Simulation summary

Os in P63/mmc, H migration by the interstitial mechanism, at the highest saddle for diffusion in three dimensions, H next to 3 Os by r2SCAN => shortest H-Os distance 1.67 Å, distance of H from the nearest ideal Os site 1.55 Å, length of H's hop 1.69 Å